Crystal & Space group & Functional & Electronic DOS in a window of about ±0.4 eV centered on the Fermi energy [states/eV per atom] \\
\hline
Ag₂La₅Sb & I4/mcm & PBEsol & 1.314 \\